DFT results

According to HSE06 hybrid DFT, Ba$_{5}$ZnI$_{4}$ (barium zinc iodide) (I4/m) has a calculated E$_{g}$ of 0.00 eV.

According to HSE06 hybrid DFT, K$_{3}$Dy$_{2}$BiTe$_{6}$ (potassium dysprosium bismuth telluride) (C2/m) (remark: 4f levels left out) has a calculated E$_{g}$ of 2.67 eV.